DFT results

[PBE] InLiRbCsCl6 [F-43m] (remark: doubtful: it includes the strain energy of another functional's geometry): energy of mixing from Rb2LiInCl6 and Cs2LiInCl6 in the Fm-3m structure = 0.926 meV/atom